Calculated properties

- BaMgAg2In (I-4m2), Sr substituting for Ba, 1 in 5: HSE06 DOS near EF (about ±0.4 eV) 0.473 states/eV per atom
- AlPd₂ (Pnma), Li_Al center, substitution level 1/8: HSE06 DOS near EF (about ±0.4 eV) 0.279 states/eV per atom
- In₂Y₆NO (Fm-3m), S_N center, 25% S doping: HISS DOS near EF (about ±0.4 eV) 0.435 states/eV per atom
- Mn2CoSn (F-43m), Mo substituting for Mn (next to 4 Co and 4 Mn), 1 in 16: PBEsol (remark: doubtful: the cells may be in different spin or electronic states, so their differences needn't come from the stated change) DOS near EF (about ±0.4 eV) 0.861 states/eV per atom, spin polarization near EF 39.27 %, net magnetic moment of the simulation cell (spin only) 23.06 μB, highest spin magnetic moment among all atomic sites 3.060 μB